## low quartz (SiO$_{2}$), Sn–N defect pair ($\mathrm{Sn_{Si}}$–$\mathrm{N_{O}}$), charge 0, spin 1/2, about C1 symmetry, nucleus: O with 2 Si at 1.61 Å, 3.01 Å from the atom with the most spin
HSE results
¹⁷O A$_{iso}$: -2.16 MHz
electron–nuclear dipolar coupling constant T for ¹⁷O (A∥ = A$_{iso}$ + 2T): -1.04 MHz
eQV_zz/h at the ¹⁷O nucleus: -5.58 MHz
quadrupolar asymmetry parameter η$_{Q}$: 0.14
∫(ρ↑ − ρ↓) dV over the atom's Voronoi cell: 0.005 electrons
atomic p spin population ρ$_{p}$ (PAW sphere): 0.004 electrons